DFT results

According to DFT (r2SCAN), K3Cu2O4 (Cmcm) has a Néel point of 10 K, a MFA critical temperature Tc of 34 K, a Curie-Weiss temperature θCW of -35 K, a magnon energy bandwidth of 17 meV and a maximum magnon velocity v_max of 13 km s⁻¹.
According to r2SCAN+rVV10, Ca2Cu (Pnma) has an average QTAIM charge of Cu of -1.76 e.